When the dysprosium copper germanide DyCu2Ge2 (I4/mmm) is calculated with GGA-PBEsol, the heat of formation is -0.6 eV per atom.
We ran r2SCAN meta-GGA on phosphorus at an interstitial site (P_i) in intermetallic TiPt6Ga (P4/mmm) (remark: with the framework broken) and found that its binding energy of an extra phosphorus atom to the host lattice is -1.93 eV.
When the B2 GdCd(210) surface is calculated with r2SCAN meta-GGA, the work function Φ is 3.4 eV.
When kutnohorite CaMn(CO3)2 is calculated with r²SCAN+U, the heat of formation is -2.2 eV per atom.
We ran r2SCAN meta-GGA on intermetallic Ti3NiZn2 (P4/mmm) and found that its total magnetic moment per atom is 0.2 μ_B/atom.
When the (001) surface of Cu2MgSiSe3S (Cm) is calculated with r2SCAN meta-GGA (remark: may be polar), the surface energy is 1.0 J/m².
When ordered Zr0.25Ti0.75O2 (Cmmm) is calculated with r²SCAN+U, the shear modulus μ is 113 GPa and the elastic modulus (E) is 290 GPa.
We ran r²SCAN+U ΔSCF, scaled to measurement on Na2CaP2O7 (disodium calcium diphosphate) (P-1) and found that its estimated lowest 4f→5d absorption energy of Ce³⁺ is 4.00 eV.